We ran LDA on Ca2La4CoNi3 (space group Cm) (remark: doubtful: it includes the strain energy of another functional's geometry) and found that its mixing energy relative to CaLa2Ni2 and CaLa2Co2 in the Cmmm structure is -5.058 meV per atom.